DFT results

Formula  Case  Theory  Remark  Bonded Cu–O distance [Å]  Bond length between surface Cu and adsorbate Cl [Å]
bare Cu2O(111)  surface Cu atom (bonded to O, and to Cl of the adsorbate; 0.6 Å below the adsorbate-free surface's top heavy atom) beside intact adsorbed SiMe3Cl, coverage 0.81 per nm²  r2SCAN+rVV10  another termination may be more stable; the surface is metastable, as it has a lower form; includes a rearrangement of the slab; at best metastable, as a reacted form is lower  1.88  2.21